{"formula": "sapphire (Al₂O₃)", "case": "Ge_Al–Oᵢ center, lowest-energy configuration for each charge state", "xc": "hybrid DFT (HSE06)", "remark": "not checked against measurements", "lowest diagonal component of the elastic dipole tensor in its principal axes, for charge state -1 and a Fermi level at the valence band edge (positive if it swells the crystal) [eV]": 6.4, "elastic dipole tensor, middle principal component, q = -1, EF at VBM, positive if the defect expands the lattice [eV]": 20.9, "largest eigenvalue of the defect force-dipole tensor at charge -1, with the Fermi level at the valence band edge (positive when the defect expands the lattice) [eV]": 23.6}
{"formula": "amorphous HfO2 on amorphous InGa3Zn2O8", "case": "O atom (bonded to 3 Hf at 2.05 to 2.11 Å; 4.0 Å from the defect's centre; 3.9 Å into the amorphous HfO2 from the interface) at an O vacancy (charge +2; 5.8 Å into the amorphous HfO2 from the interface) in a stack", "xc": "PBEsol ΔSCF on HSE06 geometries", "remark": "atoms' shifts narrowly missed their lab check; one small model of the interface", "oxygen 1s binding energy minus its average over the interior of the amorphous HfO₂ lacking the defect [eV]": 0.11, "O 1s initial-state shift with respect to the average binding energy in the interior of the amorphous HfO₂ without the defect [eV]": 0.07, "final-state shift ΔEFS(O 1s) vs. the mean line inside a-HfO₂ without the defect [eV]": 0.04}
{"formula": "zircon-type ZrSiO₄", "case": "Vac_O, spin-polarized, total moment 0 μB at charge state 0 and 1 μB at charge state -1", "xc": "hybrid DFT (HSE06)", "remark": "from an extrapolated curve; such barriers missed their lab check, and real ones can be far lower", "height of the crossing point above the initial-state minimum in the configuration coordinate diagram, electron capture at q = 0 [eV]": 0.01, "nonradiative electron capture barrier in the Marcus approximation, charge state 0 before capture [eV]": 0.02}
{"formula": "near-interface H interstitial in the o-HfO₂(100)/a-SiO₂ stack", "case": "2.8 Å from interface 2 in a-SiO₂, bonded to 1 O for q = +1 and to 1 Hf + 1 Si for q = -1", "xc": "hybrid DFT (HSE06)", "remark": "one site in one model; its depth differs with its charge; this method missed its lab check", "Et − EV (+1/-1, o-HfO₂) [eV]": 4.33, "ε(+1/-1) below the CBM of orthorhombic HfO₂ [eV]": 1.70, "ε(+1/-1) − E_VBM, a-SiO₂ [eV]": 4.79, "EC − Et (+1/-1, a-SiO₂) [eV]": 2.68}
{"formula": "substrate-free HfO₂ film 6 cation layers thick, cut parallel to the (001) plane of the antipolar Pbca crystal", "case": "Miller indices referred to a 10.0 × 5.2 × 5.0 Å cell, clean surfaces, 2 La substituting for Hf and 1 O vacancy per 52 Å² cell, dopants in the central layers", "xc": "r²SCAN+rVV10", "remark": "not checked against measurements", "La doping energy ΔE with uptake of La₂O₃ (hexagonal) and release of HfO₂ (monoclinic) [eV per La]": 0.657, "magnitude of the dopant-induced change in the vacuum potential step across the slab [eV]": 0.09}
{"formula": "Mo₂C", "sg": "Pbcn", "case": "sodium diffusing by the vacancy mechanism, replacing molybdenum, paired with a molybdenum vacancy, with a < c < b", "xc": "optB86b-vdW on r²SCAN geometries", "remark": "the same calculation in r2SCAN missed its lab check", "activation energy of diffusion at a fixed vacancy concentration [eV]": 2.64}
{"formula": "wurtzite GaN co-doped with Ca (25% of cation sites) and Nb (12.5% of cation sites)", "case": "zero stress, one Ga₃₀Ca₁₂Nb₆N₄₈ special quasirandom structure (SQS), single-domain", "xc": "DFT-PBEsol", "remark": "the same calculation in r2SCAN+rVV10 missed its lab check", "d31 [pm/V]": -4.4, "d15 [pm/V]": -8.4}
{"formula": "gaseous InH2(hmds)", "case": "name: (bis(trimethylsilyl)amido)dihydridoindium", "xc": "binary-encounter-Bethe (BEB) theory on G0W0 levels//ωB97X-D3(BJ)", "remark": "not checked against measurements", "Maxwellian EII rate coefficient at kT_e = 2 eV [m³/s]": 8.6e-16, "Maxwellian EII rate coefficient at kT_e = 3 eV [m³/s]": 7.1e-15, "Maxwellian EII rate coefficient at kT_e = 5 eV [m³/s]": 4.7e-14, "Maxwellian EII rate coefficient at kT_e = 10 eV [m³/s]": 2.4e-13}
{"formula": "aqueous [La(C2H3O2)(OH)(H2O)7]⁺", "case": "capped square antiprismatic, singlet, ligand bound by 1 carboxyl O; ligand, in any protonation state: acetate", "xc": "ωB97M-V/SMD//B3LYP-D4 with no outer waters", "IAO-derived charge on the lanthanum atom [e]": 1.68, "q(CH3COO), IAO [e]": -0.66, "intrinsic atomic orbital (IAO) charge of the hydroxo ligand [e]": -0.58, "IAO charge per coordinated H2O (avg.) [e]": 0.08, "maximum hydrogen IAO charge [e]": 0.425}
{"formula": "clean rutile SnO₂(110) slab", "case": "ordered monolayer of the amine C18H39N (R-NH2 → RNH2*, R = octadecyl)", "xc": "BEEF-vdW on rev-vdW-DF2 geometries", "remark": "not checked against measurements; sensitive to the slab's thickness; a small difference, which magnifies errors; at one density or more, not every molecule is bonded to the surface", "reaction energy ΔEr per molecule inserted into the monolayer (from 3.11 to 4.66 molecules/nm², negative if downhill) [eV]": -1.0}
{"formula": "monoclinic HfO2", "sg": "P21/c", "case": "Al on Hf's site next to Ta on Hf's site, charge +1, spin 1/2, about C1 symmetry, nucleus: O with 1 Al at 2.08 Å and 2 Hf at 2.28 to 2.31 Å, with the most spin", "xc": "hybrid DFT (HSE06)", "remark": "a lower, rearranged state exists", "p-projected spin magnetization within the atom's PAW sphere [electrons]": 0.691}
{"formula": "α-quartz GeO2", "sg": "P3121", "case": "P on Ge's site next to a vacancy of Ge, charge -1, C1 symmetry", "xc": "DFT (r2SCAN)", "remark": "further local modes may be missing", "length of the shortest P–O bond at the defect center [angstrom]": 1.463, "oxygen–oxygen bond distance in the defect centre [angstrom]": 1.470, "net spin magnetic moment [Bohr magnetons]": 0}
{"formula": "a bilayer of BiTeI (Te-Bi-I from the bottom) on BiTeI (I-Bi-Te from the bottom) midway between AcB CaB and AcB AbC stacking", "case": "sites lettered from the bottom, anions in capitals", "xc": "DFT (LDA)", "remark": "not checked against measurements", "energy relative to AcB CaB stacking [meV per unit cell]": 36.59, "van der Waals gap (distance between facing atomic planes) [angstrom]": 3.052}
{"formula": "alpha-Bi₂Te₃", "case": "Ti_Bi", "xc": "r²SCAN+rVV10", "QTAIM charge of the Ti atom with the defect in the +1 charge state [e]": 1.56, "QTAIM charge of the Ti atom with the defect in the 0 charge state [e]": 1.46}
{"formula": "perovskite BaZrO₃ with 1 Zr replaced by Ga and 1 O by F in a supercell of 8 formula units", "case": "lowest-energy configuration found, zero stress, space group P4", "xc": "r²SCAN+rVV10", "remark": "not checked against measurements", "maximum deviation of oxygen from its ideal crystallographic position [angstrom]": 0.11, "maximum deviation of fluorine from its ideal crystallographic position [angstrom]": 0.00}
{"formula": "InF₃(s)", "sg": "R-3c", "case": "etch reaction InF3(s) + 2 CH3CN(g) → InF3(CH3CN)2(g)", "xc": "RPBE//r²SCAN+rVV10", "remark": "only r2SCAN+rVV10 has a lab check's verdict", "energy change of the overall reaction per etched atom [eV]": 0.78}
{"formula": "amorphous In-Ga-Zn oxide (In:Ga:Zn = 2:1:3)", "case": "O atom (bonded to 1 In, 1 Ga and 2 Zn; 2.80 Å from the defect) at an O vacancy (charge +2; the missing O was bonded to 2 Ga and 1 Zn; nearest metals Ga at 1.4 Å, Zn at 2.2 Å, Ga at 2.5 Å, Zn at 2.7 Å and Zn at 2.8 Å)", "xc": "HSE06 on r²SCAN geometries", "remark": "such values missed their lab check; a learned potential made the glass; includes a lasting rearrangement of the glass", "¹⁷O quadrupolar coupling constant C_Q [MHz]": -3.39}
{"formula": "monoclinic ZrO₂", "sg": "P2₁/c", "case": "Ga_Zr, charge +1, spin 1, about C1 symmetry, nucleus: Ga with 5 O at 1.89 to 2.13 Å, part of the defect, 2.13 Å from the atom with the most spin", "xc": "PBEsol on HSE06 geometries", "remark": "a lower, rearranged state exists", "⁶⁹Ga quadrupolar coupling constant CQ [MHz]": 22.4, "atomic spin population (Voronoi partitioning) [electrons]": -0.008}
{"formula": "first TS of aqueous H₂O₂-mediated Si-Si bond oxidation in the silicon model cluster Si(OH)₃-SiH₂SiH₃", "case": "3 further explicit waters, etchant at 1 mol/L, multistep oxidation; at this point: Si-O forms and H transfer", "xc": "ωB97M-V/SMD//B3LYP-D4", "Wiberg bond order (WBO) of the silicon–silicon bond to the leaving group": 0.85, "intrinsic atomic orbital (IAO) charge on the Si center [e]": 1.53, "leaving-silicon IAO charge [e]": 0.09, "Wiberg bond index (WBI) for the incipient Si–O bond": 0.36}
{"formula": "amorphous indium gallium zinc oxide (In:Ga:Zn = 5:1:6 in atomic ratio) with interstitial oxygen", "case": "site that relaxes to a peroxide ion in charge state 0, with one O bonded to two Zn at 1.97 and 1.99 Å and the second O to two In at 2.15 and 2.24 Å", "xc": "HSE06 (relaxed in HSE06)", "remark": "a learned potential made the glass; not checked against measurements, and a related check on crystals missed; one site in one model; includes a lasting rearrangement of the glass; a lower form of another sort isn't counted", "effective electron correlation energy (U) [eV]": -1.27}
{"formula": "bond-switch-generated a-SiO₂ of normal density", "case": "reaction Si-O + H2 → Si-H + H-O of one molecule with one Si-O bond, site selected as typical, Si–O distance 1.61 Å, first shell of 4 O for the attacked Si and 2 Si for the leaving O, Si–O–Si = 146°", "xc": "PBE0-D3(BJ) on r²SCAN+rVV10 geometries", "remark": "barely checked against measurements; the glass is a bond-switching model; probably about 0.2 eV too low, to judge by coupled cluster on molecules", "energy of the activated complex relative to the free gas and the bare glass [eV]": 2.46, "activation energy Ea from the lowest-energy pre-reaction state at the bond [eV]": 2.40}
{"formula": "VN", "sg": "P6̄m2", "case": "solute In atoms, chemical-potential range limited by precipitation of the pure elements or by vacancies forming spontaneously, without other compounds as competing phases", "xc": "PBEsol on r²SCAN geometries", "remark": "the same calculation in r2SCAN missed its lab check; a structure wasn't relaxed in its final electronic state; this route is in doubt", "activation energy for V-vacancy-mediated diffusion at equilibrium under V-rich conditions, referenced to the most stable site [eV]": 6.84, "equilibrium activation energy for diffusion by the N vacancy mechanism, relative to its most stable site (V-rich limit) [eV]": 7.44, "equilibrium activation energy for diffusion by the V vacancy mechanism, relative to its most stable site (N-rich limit) [eV]": 4.09, "activation energy for N-vacancy-mediated diffusion at equilibrium under N-rich conditions, referenced to the most stable site [eV]": 15.71}
{"formula": "amorphous In-Ga-Zn oxide (In:Ga:Zn = 1:4:1)", "case": "O atom (neighbours Ga at 1.79 Å (which has 4 O), Ga at 1.84 Å (4 O), Ga at 1.93 Å (5 O); 2.23 Å from the defect) at an O vacancy (charge +2; the missing O was bonded to 3 Ga; nearest metals Ga at 2.4 Å, Ga at 2.7 Å, Ga at 2.9 Å, Ga at 3.3 Å and Ga at 3.5 Å)", "xc": "LAK ΔSCF on r²SCAN geometries", "remark": "not checked against measurements; a learned potential made the glass; without the cell's charged background, about 0.2 eV higher per unit of positive charge", "ΔBE(O 1s) relative to the O mean in the defect-free film [eV]": 1.02}
{"formula": "amorphous indium-gallium oxide (3:1 In:Ga)", "case": "Ga atom (neighbours O at 1.83, 1.83, 1.84 and 1.87 Å; nearest metal Ga at 3.14 Å), undefected host, quenched structure no. 6", "xc": "r²SCAN ΔSCF", "remark": "not checked against measurements; a learned potential made the glass", "ΔBE(Ga 2p) relative to the Ga mean in the defect-free film [eV]": -0.10}